First-principles data

Niobium incorporated on the zirconium sublattice paired with hydrogen at an interstitial site (Nb_Zr–H_i) in monoclinic zirconia (charge -1, spin 1/2, about C1 symmetry, nucleus: O with 2 Zr at 2.02 to 2.10 Å, 1 Nb at 2.10 Å and 1 H at 2.13 Å, 2.1 Å from the atom with the most spin) was studied in HSE06, where its isotropic ¹⁷O hyperfine coupling a equals 3.12 MHz, its axial ¹⁷O hyperfine coupling b (A∥ = a + 2b) equals -3.76 MHz, its quadrupole coupling eQVzz/h of ¹⁷O equals -2.00 MHz, its field-gradient asymmetry η equals 0.58, its net spin on the atom (in its Voronoi cell) equals 0.033 electrons and its net p spin on the atom (in its PAW sphere) equals 0.006 electrons.
Carbon incorporated on the oxygen sublattice paired with silicon incorporated on the aluminum sublattice (C_O–Si_Al) in alpha-alumina (charge +1, spin 1, about C1 symmetry, nucleus: O with 4 Al at 1.86 to 1.99 Å, 2.68 Å from the atom with the most spin) was studied in DD-PBE0 on HSE06 geometries, where its isotropic ¹⁷O hyperfine coupling a equals -12.5 MHz, its axial ¹⁷O hyperfine coupling b (A∥ = a + 2b) equals -3.41 MHz, its quadrupole coupling eQVzz/h of ¹⁷O equals 2.19 MHz and its net spin on the atom (in its Voronoi cell) equals 0.041 electrons.
Tin incorporated on the hafnium sublattice paired with an oxygen self-interstitial (Sn_Hf–O_i) in monoclinic hafnium oxide (P21/c) (charge +1, spin 1/2, about C1 symmetry, nucleus: O with 1 O at 1.37 Å and 2 Hf at 2.16 to 2.55 Å, part of the defect and with the most spin) was studied in r²SCAN on HSE06 geometries (remark: in a test radical the isotropic part was over 25% off the all-electron value), where its isotropic ¹⁷O hyperfine coupling a equals -69.8 MHz and its axial ¹⁷O hyperfine coupling b (A∥ = a + 2b) equals -93.2 MHz.
Within PBEsol on HSE06 geometries, tantalum incorporated on the hafnium sublattice paired with yttrium incorporated on the zirconium sublattice (Ta_Hf–Y_Zr) in HZO (HfZrO4) (Pc) (polar orthorhombic phase, Hf and Zr in alternate (001) planes, charge -1, spin 1/2, about C1 symmetry, nucleus: O with 1 Ta at 2.09 Å, 2 Zr at 2.13 to 2.25 Å and 1 Hf at 2.28 Å, 2.09 Å from the atom with the most spin) is found to have an isotropic ¹⁷O hyperfine coupling a of 2.00 MHz, an axial ¹⁷O hyperfine coupling b (A∥ = a + 2b) of -2.27 MHz, a quadrupole coupling eQVzz/h of ¹⁷O of -1.50 MHz and a net spin on the atom (in its Voronoi cell) of 0.023 electrons.